Calculated properties

| crystal | space group | case | method | result |
|---|---|---|---|---|
| Pb3F5I | Cmc2_1 | at p = 4.5 GPa | SCAN | calculated band gap 3.51 eV |
| Mg2MoN2F | P-6m2 | - | DFT-PBEsol | density 4.684 g/cm³; mean distance to the nearest neighbour 2.003 Å; lattice constant a 2.984 Å; lattice constant c 8.805 Å; mean distance from the F site to its 2 nearest neighbours 1.885 Å |